## Ni2Al3 (P-3m1, No. 164), V_Ni–N complex
r2SCAN+rVV10 on rescaled r2SCAN geometries results
remark: not checked against measurements; the lowest interstitial has a host atom off its site, which may take a high barrier to reach; in the undisturbed crystal it would dissolve less, bind to vacancies more strongly and perhaps move faster
common logarithm of the vacancy content per matrix atom that puts half of the N in N–vacancy complexes at 100 °C: -16.3
common logarithm of the vacancy content per matrix atom that puts half of the N in N–vacancy complexes at 400 °C: -8.8
common logarithm of the vacancy content per matrix atom that puts half of the N in N–vacancy complexes at 800 °C: -5.3